Calculated properties

Q: What does LAK on r2SCAN geometries give for an O atom (bonded to 1 In, 1 Ga and 1 Zn; 3.19 Å from the defect) at interstitial H (charge -1; as H on metal; nearest metals In at 1.8 Å, Zn at 2.0 Å, Zn at 2.5 Å, Ga at 3.2 Å and Zn at 3.2 Å) in a-InGaZnO4 (cooling rate 270 K/ps) (remark: such values missed their lab check; a learned potential made the glass; usually not the lowest form at this charge; includes a lasting rearrangement of the glass)?
A: The quadrupole coupling C_Q of ¹⁷O is -4.33 MHz.